Computed values

* Mn$_{6}$Ga$_{5}$ [P6$_{3}$/mmc]: r2SCAN unit-cell parameter a 8.388 Å, lattice constant c 5.357 Å